Calculated properties

## gas-phase reaction Sc(OtBu)3 + NH3 → Sc(NH2)(OtBu)2 + tBuOH
transition-state theory on PBE0-D3(BJ) results
remark: not checked against measurements; the saddle lies below the separated products; the reactants first form a complex; the barrier from the reactants' complex may be much higher
log10 of the pseudo-first-order rate constant in s⁻¹ at 100 Pa of co-reactant and 200 °C: -0.3
log10 of the pseudo-first-order rate constant in s⁻¹ at 100 Pa of co-reactant and 300 °C: 1.2
log10 of the pseudo-first-order rate constant in s⁻¹ at 100 Pa of co-reactant and 400 °C: 2.3

## cleavage of the Y-O bond in Y(OH)2(H2O)-OSi(OH)3 (a model cluster for Y silicate) by aqueous H3PO4, explicit solvation by 3 further H2O, 1 mol dm⁻³ etchant, mechanism in which the metal first coordinates the new ligand
ωB97M-V/C-PCM//B3LYP-D4 results
remark: this method missed its lab check; in ωB97M-V/SMD it lies below a neighboring minimum, so is no barrier from that side; includes the metal's uptake of water; the metal may hold too few waters; forms with a further bridge, which can be much lower, were left out
free energy of the third transition state (Y-O bond breaking) with respect to the isolated reactants at 25 °C: -129.1 kJ/mol